Compound	Space group	lab value	Functional	Remark	Formation energy [eV per atom]
ordered Hf$_{0.5}$Zr$_{0.5}$O$_{2}$	I4$_{1}$/amd	-	LDA	-	-4.0
HfZr2N3	P2/m	-	PET-MAD-S 1.6 (machine-learned potential)	-	-2.0
Li$_{2}$AgF$_{3}$	P6$_{3}$/mcm	-	PET-MAD-S 1.6 (machine-learned potential)	-	-2.4
TaNbS$_{5}$	I4mm	-	SevenNet-l3i5 (machine-learned potential)	doubtful: it relaxed to a cell whose proportions differ from the given one's by over 8%	-0.5
PtNiGeSi	Pm	-	PBE	-	-0.5
ScInN2	P4/nmm	-	PBE	-	-0.7
Ge$_{4}$C	Imma	-	PBEsol	-	0.6
CuSO4	Pnma	formation enthalpy -771.4 kJ/mol (298 K)	MACE-MPA-0 (machine-learned potential)	-	-1.2
LuAgSb$_{4}$O$_{12}$	P$\bar{1}$	-	r2SCAN	doubtful: it includes the strain energy of another functional's geometry	-1.6
Hf4AgZnAl6	C2/m	-	rev-vdW-DF2	-	-0.4
CuSe	P4$_{2}$/mmc	CuSe (hexagonal, P63/mmc): formation enthalpy -40 kJ/mol, or -0.207 eV/atom	BLYP	doubtful: it includes the strain energy of another functional's geometry	-0.1
AuAg$_{2}$Sn	P3m1	-	PET-OMat-S (machine-learned potential)	-	0.0
LaAg$_{2}$Al$_{3}$	P6/mmm	-	PBEsol	-	-0.4
Ag₂InScF₆	Fm3̄m	-	PBEsol	-	-2.1
Ga$_{5}$NP$_{4}$	R3m	-	PBE	-	-0.3
LiAlSi2N4	I-4	-	PBE+D2	doubtful: it includes the strain energy of another functional's geometry	-1.3